DFT results

| crystal | system | method | remark | minimum harmonic wavenumber among the band's modes [1/cm] | max. harmonic freq. in the band [1/cm] |
|---|---|---|---|---|---|
| Q³ α-cristobalite SiO2(101) surface (4.9 SiOH nm⁻²) | band of the umbrella of CH3 bonded to O (2 modes per cell) at the reacting site after the step O-Hf(OMe)3* + H2O → O-Hf(OH)(OMe)2* + MeOH (earlier: Hf(OMe)4 monomer binds at O-H and loses OMe as MeOH), A_cell = 1.6 nm² | r2SCAN+rVV10 | such values missed their lab check in r2SCAN+rVV10; the product may have lower forms | 1471 | 1475 |